intermetallic SrMgBi2 (space group I4/mmm) / r2SCAN+rVV10 / formation energy per atom -0.73 eV per atom
BiSr2SbO6 (space group P21/c), Sb-121 Moessbauer spectrometry / r2SCAN / Sb IS vs. InSb 7.60 mm/s / Sb Mössbauer quadrupole coupling constant e²qQ 0.44 mm/s / main component V_zz of the EFG tensor at Sb 1.01 ×10²¹ V/m² / EFG asymmetry (Sb) 0.99
BaCoGa (space group P4/nmm) / r2SCAN+rVV10 / 5p-projected electron count per Ba site in the occupied bands 6.0 / Ba 5p-band center vs. VBM (occupied states) -13.96 eV / 3d-projected electron count per Co site in the occupied bands 7.9 / Co 3d-band center vs. VBM (occupied states) -1.99 eV / 4s-projected electron count per Ga site in the occupied bands 1.5 / Ga 4s-band center vs. VBM (occupied states) -6.32 eV
intermetallic Ti2TaNb (space group F-43m) / r2SCAN / DOS at the Fermi level 1.21 per eV per atom